First-principles data

- zinc-blende InAs [F-43m], interstitial Li, charge +1, no free-carrier scattering, 1e20 defects/cm³, 300 K, relaxation-time approximation: r²SCAN + T-matrix and Boltzmann transport (remark: this method missed its lab check on dopants that give free carriers; the defect's scattering is probably a little low; the host's gap nearly or wholly closes in this functional) phonon frequency at 50% thermal conductivity accumulation 1.0 THz, phonon MFP at 50% thermal conductivity accumulation 410 nm
- zincblende GeSi, nickel replacing silicon, ordered model, neutral, 1e20 defects/cm³, 300 K, relaxation-time approximation: r²SCAN + T-matrix and Boltzmann transport (remark: this method missed its lab check; rough, as its electronic state depends on the k-points; the real, disordered material conducts heat much less well) phonon frequency at 50% thermal conductivity accumulation 3.1 THz, phonon MFP at 50% thermal conductivity accumulation 45 nm
- rutile SnO2 [P42/mnm], Au on Sn's site, charge +1, no free-carrier scattering, 1e20 defects/cm³, 300 K, relaxation-time approximation: HSE06 (partly with r²SCAN force constants) + T-matrix and Boltzmann transport (remark: the same calculation in r2SCAN missed its lab check on dopants that give free carriers; the defect's scattering is probably a little low) phonon frequency at 50% thermal conductivity accumulation 2.8 THz, phonon MFP at 50% thermal conductivity accumulation 82 nm
- zincblende InP [No. 216], tantalum replacing indium, neutral, 2 unpaired electrons, 1e20 defects/cm³, 300 K, relaxation-time approximation: PBEsol (partly with r²SCAN force constants) + T-matrix and Boltzmann transport (remark: the same calculation in r2SCAN missed its lab check; leaves out scattering by the defect's spin or reorientation; from a small supercell, whose images affect the defect strongly) phonon frequency at 50% thermal conductivity accumulation 1.3 THz, phonon MFP at 50% thermal conductivity accumulation 380 nm
- zincblende BN, germanium replacing boron, charge +1, no free-carrier scattering, 1e20 defects/cm³, 300 K, relaxation-time approximation: r²SCAN + T-matrix and Boltzmann transport (remark: this method missed its lab check on dopants that give free carriers; the defect's scattering is probably a little low) phonon frequency at 50% thermal conductivity accumulation 12 THz, phonon MFP at 50% thermal conductivity accumulation 91 nm
- cubic diamond (C), substitutional zinc dopant, charge +1, 3 unpaired electrons, no free-carrier scattering, 1e20 defects/cm³, 300 K, relaxation-time approximation: HSE06 (partly with r²SCAN force constants) + T-matrix and Boltzmann transport (remark: the same calculation in r2SCAN missed its lab check on dopants that give free carriers; leaves out scattering by the defect's spin or reorientation; from a small supercell, whose images affect the defect strongly) phonon frequency at 50% thermal conductivity accumulation 10 THz, phonon MFP at 50% thermal conductivity accumulation 250 nm
- ZB GaAs, palladium replacing gallium, charge -1, no free-carrier scattering, 1e20 defects/cm³, 300 K, relaxation-time approximation: HSE06 (partly with r²SCAN force constants) + T-matrix and Boltzmann transport (remark: the same calculation in r2SCAN missed its lab check on dopants that give free carriers; the defect's scattering is probably a little low; rough, as its electronic state depends on the k-points; rough, as an atom is too loosely held to be harmonic; the force constants are rough) phonon frequency at 50% thermal conductivity accumulation 2.1 THz, phonon MFP at 50% thermal conductivity accumulation 77 nm
- wurtzite ZnO, phosphorus replacing zinc, charge +3, no free-carrier scattering, 1e20 defects/cm³, 300 K, relaxation-time approximation: PBEsol (partly with r²SCAN force constants) + T-matrix and Boltzmann transport (remark: the same calculation in r2SCAN missed its lab check on dopants that give free carriers; the defect's scattering is probably a little low) phonon frequency at 50% thermal conductivity accumulation 1.4 THz, phonon MFP at 50% thermal conductivity accumulation 180 nm